First-principles data

At the PBEsol level, BaCu3O4 [Cmmm, No. 65] (+4.5% uniaxial strain along [001], other dimensions held) (remark: without LO-TO splitting) shows a highest-frequency Γ mode without LO–TO splitting of 547 cm^-1.

At the HISS level, Cd6HfO8 [Fm-3m, No. 225] shows a bulk modulus B of 137 GPa.

At the r²SCAN level, Sn4SSeTe2 [R-3m, No. 166] (at 1.5 GPa) shows a volume of 28.1 Å³ per atom.

At the optB88-vdW level, Ca2CoNiIn4 [Amm2, No. 38] shows a mean density of states in a window of roughly ±0.2 eV centred on E_F of 0.671 states/eV per atom.

According to PET-MAD-S 1.6 (machine-learned potential), Ca2PF [Pmmn, No. 59] has a volume of 21.4 Å³ per atom.

At the r²SCAN level, divanadium carbide [R-3m, No. 166] (on the lattice of Mo2C) (remark: without LO-TO splitting) shows a highest-frequency Γ mode without LO–TO splitting of 640 cm^-1.

According to HSE06, Zr3ZnPtNiAl3 [P-6, No. 174] (remark: doubtful: it includes the strain energy of another functional's geometry) has a heat of formation of -0.81 eV per atom.

At the PET-OMAD-S+D3(BJ) (machine-learned potential) level, Sr3BiBr3 [Pm-3m, No. 221] shows a bulk modulus B of 30 GPa.

At the optPBE-vdW level, TeCl [C2/m] shows a maximum zone-centre vibrational frequency of the computational cell of 284.8 cm^-1.

According to r²SCAN, Ta3Rh5 [Cmmm, No. 65] (+1.6% biaxial strain in the (001) plane, other dimensions held) (remark: without LO-TO splitting) has a highest-frequency Γ mode without LO–TO splitting of 197 cm^-1.

At the r²SCAN level, TiTaMnRu [Cmm2] shows a lattice parameter a of 4.328 angstrom, a unit-cell parameter b of 4.327 angstrom, a lattice parameter c of 6.122 angstrom, a mass density of 11.15 g cm⁻³, a mean nearest-neighbour (NN) spacing of 2.629 angstrom and a Ta–neighbour distance averaged over the 14 closest atoms of 2.831 angstrom.

At the HSE06 level, Mo6RuAlC4 [P-6m2, No. 187] (on the lattice of Ti6RuAlC4) shows a calculated band-gap energy of 0.00 eV.